Computed values

According to DFT-r2SCAN, V2TlK3O8 (#164) has a ΔE_f of -2.2 eV per atom.
According to DFT-r2SCAN, ZnCu3LuS4 (#26) has a ΔE_f of -0.9 eV per atom.
At the DFT-r2SCAN level, Cr5Se5S2Cl (Cm) shows a net spin moment of 1.2 Bohr magnetons per atom.
According to r2SCAN+rVV10, Rb2PoI6 (#87) has a net spin moment of 0.0 Bohr magnetons per atom.
According to r2SCAN+U, FeBaSi2O6 (#15) has a calculated VBM–CBM gap of 3.2 eV.
At the r2SCAN+rVV10 level, Ca5Sb4 (#64) shows a ΔE_f of -1.2 eV per atom.
At the DD-r2SCANH with spin-orbit coupling level, Cs2Te (#225) shows a calculated VBM–CBM gap of 3.4 eV. In experiments on Cs2Te (Pnma), the band gap is 3.3 eV.
At the DFT-r2SCAN level, UNSe (#166) (remark: the magnetic order is undecided) shows a maximum local moment m_max of 1.01 μ_B, a saturation magnetization of 0.00 T, a magnitude of the spin polarization at the Fermi level of 0.0 % and an energy of the lowest non-ferromagnetic order relative to the ferromagnetic state of 0.0 meV per magnetic atom.
At the r2SCAN+rVV10 level, WRuLiO6 (#60) shows a ΔE_f of -1.9 eV per atom.
At the DFT-HSE06 level, InLuN2 (#166) shows a calculated VBM–CBM gap of 2.5 eV.
According to DFT-r2SCAN, InCu5Hf2 (#166) has a ΔE_f of -0.2 eV per atom.
At the DFT-PBE level, Ba2TeBr2Cl (I4/mmm) shows a volume per atom of 38 Å3/atom.